DFT results

Calculations on the (001) surface of YCrO4 (I41/a) (11.1 Å film) with PBEsol yield an avg. NN distance rNN of 1.798 Å, a vertical distance between the film's topmost and bottommost nuclei of 10.16 Å and a shortest interatomic distance of 1.669 Å. Calculations on a neutral Al vacancy in Ga3AlN4 (P-43m) (32-atom cell) with PBEsol yield a total magnetization of the cell of 3 Bohr magnetons and a largest atomic spin magnetic moment of 0.420 Bohr magnetons. With optB88-vdW, we obtain for a neutral missing Ta atom in TaMo3 (R-3m) (32-atom cell, Ta-rich) (remark: doubtful: it includes the strain energy of another functional's geometry) a formation energy of 3.40 eV. Calculations on Tl3NSe2S (Cm) with r2SCAN yield a directional harmonic mean hole mass ⟨1/mh*⟩⁻¹ of 1.256 m0. With LDA, we obtain for the (110) surface plane of Cd2SSe (P4/mmm) (5.5 Å film) an ionization potential of 5.51 eV. Calculations on a neutral As vacancy in B2SbAs (P-4m2) (32-atom cell) with PBE yield a largest atomic spin magnetic moment of 0.092 Bohr magnetons. With r2SCAN, we obtain for Si2CGe (P3m1) a V/N of 15.3 Å3/atom. Calculations on the (001) surface plane of cotunnite-type ZrO2 (12.9 Å film) with PBEsol yield an E_vac − E_CBM of 4.28 eV. Experimentally, ZrO2 (phase not stated) has an electron affinity of 2.07 eV.